RPBE on r2SCAN+rVV10 geometries gives a short-circuited CoSi<sub>2</sub>(001)/Hf<sub>0.5</sub>Zr<sub>0.5</sub>O<sub>2</sub>(001)/CoSi<sub>2</sub>(001) capacitor with a ferroelectric Pca2_1 film and Si-terminated electrodes (8 cation planes thick, ordered alloy, fluorite-type CoSi2 strained to fit the film, abrupt single-domain model, polarization counted from cubic fluorite, with 1/2 F added for each outermost cation at its top interface, polarized toward the top interface) (remark: not checked against measurements; the electrode is strained by up to 5.1%; includes any change in the interface's reconstruction) an energy change from the stoichiometric interface (relative to F2 at 0 K, uncorrected) of -2.84 eV per F added.